First-principles data

formula  symmetry  theory  colour CIELAB (L*)  colour CIELAB (a*)  colour CIELAB (b*)  colour CIELAB (C*)
Sc2BiSe  R3m  DFT-r2SCAN  73  0.00  4  4